We ran PBEsol on tetragonal Cs<sub>2</sub>SeF<sub>2</sub>Cl<sub>4</sub> (I4/mmm) (uniaxial [110] strain of +2.25%) and found that its elastic strain energy is 0.560 meV per atom and its stress along the uniaxial loading direction (positive for tension) is 0.298 GPa.
We ran SevenNet-l3i5 (machine-learned potential) on hexagonal lutetium copper oxide (LuCuO<sub>2</sub>) (P6<sub>3</sub>/mmc) ((10-10)-plane biaxial strain: -1%) and found that its elastic strain energy is 2.407 meV per atom and its mean in-plane stress (negative in compression) is -2.687 GPa.
When monoclinic palladium selenide (PdSe<sub>2</sub>) (P2<sub>1</sub>/c) ((001)-plane biaxial strain: +1%) is calculated with rVV10, the elastic strain energy is 0.895 meV per atom and the mean in-plane stress (negative in compression) is 0.638 GPa.
When rhombohedral scandium aluminum nitride (ScAlN<sub>2</sub>) (R-3m) (uniaxial [11-20] strain of -1.6%) is calculated with r2SCAN, the elastic strain energy is 3.451 meV per atom and the stress along the uniaxial loading direction (positive for tension) is -6.918 GPa.
We ran MACE-MPA-0 (machine-learned potential) on tetragonal SiC (P4<sub>2</sub>/mnm) (ε<sub>biax</sub> = +1.6% in the (001) plane, all other strains zero) and found that its elastic strain energy is 8.297 meV per atom and its mean in-plane stress (negative in compression) is 7.342 GPa.
When orthorhombic yttrium aluminum nitride (Y<sub>2</sub>AlN<sub>3</sub>) (Immm) ((010)-plane biaxial strain: +2.4%) is calculated with LDA, the elastic strain energy is 17.23 meV per atom and the mean in-plane stress (negative in compression) is 8.669 GPa.
When rhombohedral HgCd<sub>3</sub>S<sub>2</sub>Se<sub>2</sub> (R3m) (+1.12% shear deformation between [0001] and [11-20]) is calculated with PET-OMat-S (machine-learned potential), the elastic strain energy is 0.129 meV per atom and the shear stress τ is 0.143 GPa.
We ran rVV10 on trigonal indium gallium telluride (InGaTe<sub>2</sub>) (P3m1) ((0001)-plane biaxial strain: +1.2%) and found that its elastic strain energy is 1.901 meV per atom and its mean in-plane stress (negative in compression) is 0.727 GPa.
We ran SevenNet-0 (machine-learned potential) on rhombohedral cadmium tin arsenide (CdSn<sub>2</sub>As<sub>2</sub>) (R-3m) (+1.5% shear deformation between [11-20] and [1-100]) and found that its elastic strain energy is 0.215 meV per atom and its shear stress τ is 0.200 GPa.
We ran rigid-ion Morse (force field) on SnSiO4 (I-4) (+3% biaxial strain in the (001) plane) (remark: doubtful) and found that its elastic strain energy is 7.336 meV per atom and its mean in-plane stress (negative in compression) is 1.732 GPa.
When tetragonal beryllium mercury sulfide (BeHg<sub>3</sub>S<sub>4</sub>) (I-42m) ((001)-plane biaxial strain: -1%) is calculated with PET-OMAD-S (machine-learned potential), the elastic strain energy is 0.901 meV per atom and the mean in-plane stress (negative in compression) is -0.661 GPa.
We ran r2SCAN on trigonal tin germanide (SnGe) (P3m1) ((11-20)-plane biaxial strain: +1.5%) and found that its elastic strain energy is 4.948 meV per atom and its mean in-plane stress (negative in compression) is 1.766 GPa.
When ottemannite Sn<sub>2</sub>S<sub>3</sub> (ε<sub>biax</sub> = -1.5% in the (001) plane, all other strains zero) is calculated with LDA, the elastic strain energy is 3.440 meV per atom and the mean in-plane stress (negative in compression) is -1.734 GPa.
When BaPdGe3 (I4mm) (-2% uniaxial strain along [110]) is calculated with SevenNet-l3i5 (machine-learned potential), the elastic strain energy is 1.207 meV per atom and the stress along the uniaxial loading direction (positive for tension) is -0.871 GPa.
We ran rigid-ion Morse (force field) on LiNbO3-type ZnGeO<sub>3</sub> (R3c) (+5.4% shear deformation between [1-100] and [11-20]) and found that its elastic strain energy is 11.32 meV per atom and its shear stress τ is 7.101 GPa.
When rhombohedral indium gallium sulfide (InGaS<sub>2</sub>) (R3m) (uniaxial [0001] strain of +1%) is calculated with LDA, the elastic strain energy is 0.250 meV per atom and the stress along the uniaxial loading direction (positive for tension) is 0.328 GPa.
We ran SevenNet-0 (machine-learned potential) on rutile IrO<sub>2</sub> (uniaxially strained by +2% along [100], zero transverse strain) and found that its elastic strain energy is 3.629 meV per atom and its stress along the uniaxial loading direction (positive for tension) is 5.259 GPa.
When monoclinic In<sub>5</sub>P<sub>4</sub>Sb (Cm) (uniaxial [100] strain of +2%) is calculated with PET-OMAD-S+D3(BJ) (machine-learned potential), the elastic strain energy is 2.759 meV per atom and the stress along the uniaxial loading direction (positive for tension) is 1.721 GPa.
We ran BEEF-vdW on tetragonal calcium tin sulfide (CaSnS<sub>2</sub>) (P4/mmm) (ε<sub>biax</sub> = +3% in the (001) plane, all other strains zero) and found that its elastic strain energy is 16.48 meV per atom and its mean in-plane stress (negative in compression) is 3.358 GPa.
When orthorhombic cadmium platinum tin oxide (CdPtSn<sub>2</sub>O<sub>6</sub>) (Cmmm) (uniaxial [001] strain of -0.75%) is calculated with MACE-MPA-0 (machine-learned potential), the elastic strain energy is 0.410 meV per atom and the stress along the uniaxial loading direction (positive for tension) is -1.339 GPa.
When monoclinic HgCu<sub>2</sub>GeTe<sub>2</sub>SSe (Cm) (uniaxial [001] strain of -2.4%) is calculated with HSE06, the elastic strain energy is 3.110 meV per atom and the stress along the uniaxial loading direction (positive for tension) is -1.595 GPa.
When monoclinic Bi<sub>2</sub>Se<sub>2</sub>IBr (Pm) (uniaxial [001] strain of +2.4%) is calculated with LDA, the elastic strain energy is 1.748 meV per atom and the stress along the uniaxial loading direction (positive for tension) is 0.752 GPa.
We ran PET-OMat-S (machine-learned potential) on rhombohedral Ca-Rh-Pt compound Ca<sub>2</sub>RhPt<sub>3</sub> (R-3m) (+6.75% shear deformation between [1-100] and [0001]) and found that its elastic strain energy is 14.74 meV per atom and its shear stress τ is 3.745 GPa.
When orthorhombic SnSe (Pnma) (+6.75% shear deformation between [010] and [100]) is calculated with rVV10, the elastic strain energy is 3.330 meV per atom and the shear stress τ is 0.558 GPa.
We ran MACE-MPA-0 (machine-learned potential) on rhombohedral yttrium scandium indium nitride (YScIn<sub>2</sub>N<sub>4</sub>) (R-3m) (uniaxial [0001] strain of +1.6%) and found that its elastic strain energy is 1.965 meV per atom and its stress along the uniaxial loading direction (positive for tension) is 3.089 GPa.
When orthorhombic ruthenium platinum oxide (RuPtO<sub>4</sub>) (Cmmm) (ε<sub>biax</sub> = +2.4% in the (001) plane, all other strains zero) is calculated with HISS, the elastic strain energy is 23.61 meV per atom and the mean in-plane stress (negative in compression) is 14.44 GPa.
When trigonal Eu<sub>2</sub>O<sub>2</sub>Se (P-3m1) (uniaxial [11-20] strain of -3%) is calculated with SevenNet-l3i5 (machine-learned potential), the elastic strain energy is 3.918 meV per atom and the stress along the uniaxial loading direction (positive for tension) is -2.122 GPa.
When TiSn3S3Se5 (P3m1) (-0.8% uniaxial strain along [1-100]) is calculated with optB88-vdW, the elastic strain energy is 0.440 meV per atom and the stress along the uniaxial loading direction (positive for tension) is -0.827 GPa.
We ran r2SCAN on orthorhombic Ga<sub>4</sub>In<sub>2</sub>PAs<sub>5</sub> (Pmm2) (uniaxial [001] strain of -1.2%) and found that its elastic strain energy is 0.821 meV per atom and its stress along the uniaxial loading direction (positive for tension) is -0.894 GPa.
When orthorhombic AlGaB<sub>2</sub>N<sub>4</sub> (Amm2) ((001)-plane biaxial strain: -1.5%) is calculated with PET-OMat-S (machine-learned potential), the elastic strain energy is 5.526 meV per atom and the mean in-plane stress (negative in compression) is -7.182 GPa.
We ran r2SCAN+D3(BJ)-ATM on monoclinic barium bismuth oxide (BaBi<sub>2</sub>O<sub>4</sub>) (C2/m) (ε<sub>biax</sub> = +2.4% in the (100) plane, all other strains zero) and found that its elastic strain energy is 5.376 meV per atom and its mean in-plane stress (negative in compression) is 1.770 GPa.
When cubic antiperovskite Mg<sub>3</sub>NSb ((001)-plane biaxial strain: -1.6%) is calculated with SevenNet-0 (machine-learned potential), the elastic strain energy is 3.267 meV per atom and the mean in-plane stress (negative in compression) is -1.982 GPa.